DFT results

formula & space group & case & method & remark & result \\
\hline
MgLa2Zn4In3 & C222 & Ge substituting for In (4-fold site), 1 in 9 & DFT (LDA) & doubtful: it includes the strain energy of another functional's geometry & substitution energy 0.02 eV \\
hexagonal Mn2AsSb & No. 187 & Bi(Sb), 11.1% Bi & DFT (r2SCAN) & - & D(E) averaged from about 0.4 eV below to about 0.4 eV above E_F 0.463 states/eV per atom; spin polarization near E_F 1.66 %; net μ_spin per cell 58.2 Bohr magnetons; largest local magnetic moment (spin contribution) 3.407 Bohr magnetons \\
monoclinic VNiO4 & No. 12 & - & r²SCAN+rVV10 & - & calculated energy band gap 0.00 eV \\
hexagonal SnCa3 & No. 194 & (10-10) face, 12.3 Å film & DFT (r2SCAN) & - & γ_surf 0.73 J m⁻² \\
hexagonal CuNiSr2As2 & No. 187 & Cu(As)⁰ (next to 3 Cu), 24-atom cell & DFT (r2SCAN) & doubtful & D(E) averaged from about 0.4 eV below to about 0.4 eV above E_F 0.347 states/eV per atom \\
BaAgVTe3 & P21/m & - & WC & - & calculated energy band gap 0.00 eV \\
rhombohedral Al6C3N2 & No. 166 & Br(N), 1 in 8 & MACE-MPA-0 (machine-learned potential) & - & substitution energy 3.57 eV \\
W6V5Ta & - & slab cut parallel to the (001) plane, about 13 Å thick ({110} on the underlying cubic axes), with Nb for the outermost V & hybrid DFT (HSE06) & - & calculated energy band gap 0.00 eV \\
tetragonal Cu4Zr3Sc & No. 123 & (1 1 0) face, 4.5 Å film & DFT (r2SCAN) & - & mean nearest-neighbour distance 2.613 angstrom; extent of the slab's atomic coordinates along the surface normal 3.115 angstrom; minimum atomic pair distance r_min 2.574 angstrom \\
cubic CuKF3 & - & V(Cu)⁰, 40-atom cell & DFT-PBEsol & - & D(E) averaged from about 0.4 eV below to about 0.4 eV above E_F 0.309 states/eV per atom \\
tetragonal AlHf4P & No. 97 & (1 0 0) face, 16.3 Å film & HISS & - & D(E) averaged from about 0.2 eV below to about 0.2 eV above E_F 0.312 states/eV per atom \\
rhombohedral Cu4BaP2 & No. 166 & - & DFT-PBEsol & - & bulk modulus B_0 100 GPa \\
hexagonal CuBa2LiP2 & No. 187 & (11-20) face, 6.4 Å film & DFT (r2SCAN) & - & γ_surf 0.78 J m⁻² \\
tetragonal PdMgSrGe2 & No. 119 & (1 0 0) face, 6.4 Å film & hybrid DFT (HSE06) & doubtful & D(E) averaged from about 0.2 eV below to about 0.2 eV above E_F 0.378 states/eV per atom \\
rhombohedral VLiSe2 & No. 160 & Sn(V), 1 in 7 & DFT (LDA) & doubtful: it includes the strain energy of another functional's geometry & substitution energy 5.16 eV \\
tetragonal GaIn2PSb2 & No. 119 & (1 0 0) face, 10.9 Å film & DFT (r2SCAN) & - & electron affinity 4.01 eV \\